## diamond cubic Si, chromium–indium defect pair (Crᵢ–In_Si), total magnetization (μB): 4 for q = +1, 5 for q = 0
r2SCAN results
remark: from an extrapolated curve; such barriers missed their lab check, and real ones can be far lower
classical barrier to electron trapping by the defect in charge state +1, from configuration-coordinate curves: 1.40 eV
Eb,p (classical, CC diagram, q = 0 before capture): 0.07 eV

## wurtzite GaN, fluorine–lithium defect pair (Fᵢ–Li_Ga), total magnetization (μB): 1 for q = 0, 0 for q = -1
r2SCAN results
remark: the same atoms are lower as another defect; such barriers missed their lab check, and real ones can be far lower
classical barrier to electron trapping by the defect in charge state 0, from configuration-coordinate curves: 0.53 eV

## rutile SnO₂ (space group #136), magnesium incorporated on the tin sublattice, total magnetization (μB): 3 for q = +1, 2 for q = 0
r2SCAN results
remark: the same atoms are lower as another defect; the spin is unsure; a lower electronic state was found; one charge would lose its carrier to a band; from an extrapolated curve; such barriers missed their lab check, and real ones can be far lower
classical barrier to electron trapping by the defect in charge state +1, from configuration-coordinate curves: 2.39 eV
Marcus barrier for electron capture in charge state +1: 2.06 eV
Eb,p (classical, CC diagram, q = 0 before capture): 0.29 eV
Marcus hole-capture barrier, q = 0: 0.29 eV

## beta-Ga₂O₃, arsenic incorporated on the gallium sublattice, Ga site in a shell of 4 O, mean radius 1.84 Å, charge states +2 and +1 with net moments of 0 μB and 1 μB respectively
HSE06 results
remark: one charge is never the lowest (negative U); from an extrapolated curve; such barriers missed their lab check, and real ones can be far lower
classical barrier to electron trapping by the defect in charge state +2, from configuration-coordinate curves: 0.22 eV
Marcus barrier for electron capture in charge state +2: 0.23 eV

## A-La₂O₃, nickel incorporated on the lanthanum sublattice, total magnetization (μB): 1 for q = -2, 0 for q = -3
HSE06 results
remark: it has rearranged away from the named sites; a lower electronic state was found; the carrier changes its orbital on the way; the host also self-traps holes; from an extrapolated curve; such barriers missed their lab check, and real ones can be far lower
Eb,p (classical, CC diagram, q = -3 before capture): 2.19 eV

## monoclinic HfO₂, hydrogen–indium defect pair (Hᵢ–In_Hf), overall spin moment 1 μB when the defect charge is -1, 0 μB when it is -2, metastable arrangement when it is -2
HSE06 results
remark: one charge is never the lowest (negative U); a lower electronic state was found; the pair isn't bound at some charges; one charge would lose its carrier to a band; such barriers missed their lab check, and real ones can be far lower
classical barrier to electron trapping by the defect in charge state -1, from configuration-coordinate curves: 0.20 eV
Marcus barrier for electron capture in charge state -1: 0.19 eV

## rutile TiO2 (space group P42/mnm), Ni on Ti's site, net spin 1 μB at charge -1 and 2 μB at charge -2
HSE06 results
remark: depends on the cell's size; such barriers missed their lab check, and real ones can be far lower
classical barrier to electron trapping by the defect in charge state -1, from configuration-coordinate curves: 0.43 eV
Marcus barrier for electron capture in charge state -1: 0.46 eV

## wurtzite ZnO (space group P63mc), Ag on Zn's site next to a vacancy of Zn, net spin 1 μB at charge -2 and 0 μB at charge -3
HSE06 results
remark: the pair isn't bound at some charges; from an extrapolated curve; such barriers missed their lab check, and real ones can be far lower
Eb,p (classical, CC diagram, q = -3 before capture): 1.09 eV